Simulation summary

NiVO3 (P-1) by r²SCAN+U → enthalpy of formation -1.98 eV atom⁻¹